DFT results

Pr3Ga5O12 (Ia-3d) by PBEsol -> ρ_calc 6.45 g/cm^3; vs experiment: density 6.4 g/cm³ (garnet)
Sc3ZnC4 (Immm) by PBE -> ρ_calc 4.37 g/cm^3, signed distance to the hull of all other phases (positive above) 41 meV atom⁻¹, cohesive energy 5.95 eV atom⁻¹, total DOS at the Fermi energy 0.26 per eV per atom